Calculated properties

| Crystal | Case | Method | Remark | Result |
|---|---|---|---|---|
| freestanding (111)-oriented film of cubic ZrO2 (P-43m, 5 cation layers thick) | at +3% biaxial strain, bare, held to its symmetry | r²SCAN+rVV10 | not checked against measurements; keeps its phase only while its symmetry is held | cation interlayer distance d_1,2, counted from the positive polar face 2.813 Å; cation interlayer distance d_2,3, counted from the positive polar face 2.858 Å; cation interlayer distance d_3,4, counted from the positive polar face 2.854 Å; cation interlayer distance d_4,5, counted from the positive polar face 2.812 Å |
| freestanding Hf0.5Zr0.5O2 membrane with (111) faces and 2 cation layers, derived from the centrosymmetric Pbcn polymorph | indices defined for lattice constants 4.9, 5.7, 5.2 Å, hafnium and zirconium occupying alternate planes, nothing adsorbed | r²SCAN+rVV10 | not checked against measurements; the film left that phase as it relaxed, and what it became depends on the search | mean interplanar spacing of cation planes 1 and 2 over both film surfaces, indexed from each surface inwards 2.808 Å |
| a free-standing (011) film of 8 cation layers cut from antipolar orthorhombic (Pbca) HfO2 | indexed on a 10.0 × 5.2 × 5.0 Å cell, bare | r²SCAN+rVV10 | not checked against measurements | mean interplanar spacing of cation planes 1 and 2 over both film surfaces, indexed from each surface inwards 1.615 Å; mean interplanar spacing of cation planes 2 and 3 over both film surfaces, indexed from each surface inwards 1.883 Å; mean interplanar spacing of cation planes 3 and 4 over both film surfaces, indexed from each surface inwards 1.805 Å; mean interplanar spacing of cation planes 4 and 5 over both film surfaces, indexed from each surface inwards 1.819 Å |